Calculated properties

Calculations on a neutral zirconium-on-bismuth antisite defect in Zr4ZnC2Bi in P-6m2 (32-atom cell, chemical potentials of the pure elements) with DFT-r2SCAN yield a ΔEf of 1.06 eV. Calculations on a neutral tin monovacancy in Sn2ZnBeAs4 in I-42m (32-atom cell, chemical potentials of the pure elements) with DFT-PBEsol yield a ΔEf of 3.52 eV. With PET-MAD-S 1.6 (machine-learned potential), we obtain for a neutral nitrogen interstitial in CuRh3Sc4 in P4/mmm (32-atom cell, chemical potentials of the pure elements) a ΔEf of -2.05 eV. With optPBE-vdW, we obtain for a neutral Mg vacancy in Mg2Ir2Si in P4/mbm (40-atom cell, from the pure elements) (remark: doubtful: it includes the strain energy of another functional's geometry) a ΔEf of 1.28 eV. Calculations on a neutral phosphorus-on-antimony antisite defect (next to 3 Ga and 1 In) in Ga3In2P3Sb2 in Cm (30-atom cell, chemical potentials of the pure elements) with DFT-r2SCAN yield a ΔEf of -0.50 eV. Calculations on a neutral chromium monovacancy (site 2 of 2) in Cr2MoNbC2 in P4mm (24-atom cell, chemical potentials of the pure elements) with DFT-r2SCAN yield a ΔEf of 2.07 eV. With vdW-DF-C09, we obtain for a neutral antimony monovacancy in Zr5Sb3S in P-31m (54-atom cell, chemical potentials of the pure elements) (remark: doubtful: it includes the strain energy of another functional's geometry) a ΔEf of 3.68 eV. Calculations on a neutral Ga interstitial in Y3TiGa12 in P4/mmm (32-atom cell, from the pure elements) with DFT-PBEsol yield a ΔEf of 0.66 eV. Calculations on neutral interstitial indium in Ga2InCa5 in Fmmm (32-atom cell, chemical potentials of the pure elements) with DFT (LDA) (remark: doubtful: it includes the strain energy of another functional's geometry) yield a ΔEf of 0.03 eV. Calculations on a neutral gallium monovacancy (site 7 of 7) in Ga7P2Sb5 in Cm (42-atom cell, chemical potentials of the pure elements) with DFT-PBEsol yield a ΔEf of 2.52 eV. With DFT-r2SCAN, we obtain for a neutral gold-on-platinum antisite defect (site 1 of 3) in Zn2AuPt5 in Pbam (32-atom cell, chemical potentials of the pure elements) a ΔEf of 0.24 eV. With DFT-r2SCAN, we obtain for a neutral tin monovacancy in SnCuBa in P63/mmc (24-atom cell, chemical potentials of the pure elements) a ΔEf of 1.89 eV. With SevenNet-l3i5 (machine-learned potential), we obtain for a neutral Mn vacancy in TiMnFe4 in F-43m (24-atom cell, from the pure elements) a ΔEf of 1.91 eV. Calculations on a neutral cesium monovacancy (4-fold site) in anti-PbCl2-type cesium sulfide (Cs-rich environment, 48 atoms per supercell) with DFT-PBEsol yield a ΔEf of 2.35 eV. Calculations on neutral interstitial selenium in La3GeSe2 in Immm (30-atom cell, chemical potentials of the pure elements) with DFT-PBEsol yield a ΔEf of 0.35 eV. With optB88-vdW, we obtain for a neutral gallium monovacancy in GaPtBa in P213 (24-atom cell, chemical potentials of the pure elements) (remark: doubtful: it includes the strain energy of another functional's geometry) a ΔEf of 1.41 eV.